crystal; symmetry; system; theory; result
Co2SnZr2; P4/mbm; -1.5% uniaxial strain along [001]; MACE-MPA-0 (machine-learned potential); volume 17 Å³ per atom
GeTa2; I4/mcm; -; PBEsol; formation energy -0.3 eV per atom